Formula & Symmetry & Functional & Result \\
\hline
orthorhombic RhZn$_{2}$ & Fddd, #70 & r2SCAN & Rh 4d projected DOS at the Fermi level (states/eV per Rh atom) 0.54; Zn 3d projected DOS at the Fermi level (states/eV per Zn atom) 0.013 \\
monoclinic Y$_{2}$Pt$_{2}$Si & C2/c, #15 & r2SCAN & Y 4d projected DOS at the Fermi level (states/eV per Y atom) 0.74; Pt 5d projected DOS at the Fermi level (states/eV per Pt atom) 0.16; Si 3p projected DOS at the Fermi level (states/eV per Si atom) 0.35 \\